Q: What does PBEsol give for PtCo3Rh2Al6 (Amm2)?
A: The mean Rh–neighbor distance (8 nearest neighbors) is 2.530 angstrom.

Task: estimate the r2SCAN result for intermetallic La2CoRh3Pt6 (C2/m) (remark: not the ground state).
Answer: mean Rh–neighbor distance (8 nearest neighbors) 2.661 angstrom and mean Co–neighbor distance (8 nearest neighbors) 2.633 angstrom

Q: What does r2SCAN give for intermetallic Mg8Rh3Au (C2/m)?
A: The mean Rh–neighbor distance (8 nearest neighbors) is 2.681 angstrom and the mean Au–neighbor distance (8 nearest neighbors) is 2.739 angstrom.

Task: estimate the r2SCAN result for intermetallic MnRuRh2Ga2 (Cm).
Answer: mean Rh–neighbor distance (8 nearest neighbors) 2.607 angstrom and mean Ru–neighbor distance (8 nearest neighbors) 2.595 angstrom

Task: estimate the r2SCAN result for intermetallic Ru6CoRhAl8 (Cmmm).
Answer: mean Rh–neighbor distance (8 nearest neighbors) 2.582 angstrom